Simulation summary

rev-vdW-DF2 run on clean Si(111)-2×2 with adatoms, band of the rock of PH2 bonded to Si (one mode per cell) at the reacting site after the step PH3(g) → PH2* + H* (at an adatom and the nearest rest atom (bare Si and bare Si)), 1.5 nm² cell (remark: the product may have lower forms) finished: harmonic wavenumber = 666 cm-1
DFT-PBEsol run on SiO2(101) (α-cristobalite, 4.9 single silanols/nm²), band of the bend of OH bonded to Mo and Si (one mode per cell) at the reacting site after the step Mo(CO)6 → Mo(CO)5* + CO, 1.6 nm² cell (remark: such values missed their lab check in r2SCAN+rVV10; the product may have lower forms) finished: harmonic wavenumber = 1139 cm-1